First-principles data

Sn₂In₂AuSb in R3m, rhombohedral
functional: PET-MAD-S 1.6 (machine-learned potential)
elastic constant C44: 13.58 GPa
Poisson's ratio (Hill average): 0.377
longitudinal speed of sound in a polycrystal: 2.974 km/s
transverse speed of sound in a polycrystal: 1.324 km/s
elastic Debye temperature: 147.4 K

wurtzite InAs
functional: LDA
bulk modulus: 59 GPa
measured: InAs (zincblende, F-43m): bulk modulus = 57.9 GPa